According to PBE, the (010) facet of CoAs (cobalt arsenide) (Pnma) (3.5 Å thin film) has a density of states within about 0.4 eV of the Fermi level of 0.766 states/eV per atom, a largest spin moment on one atom of 0.011 μB and a spin polarisation near the Fermi level of -3.63 %.
At the LAK level, the Fe-Co-Ni compound FeCoNi2 (Cm) shows a density of states within about 0.4 eV of the Fermi level of 0.834 states/eV per atom, a spin polarisation near the Fermi level of -69.49 % and a largest spin moment on one atom of 2.992 μB.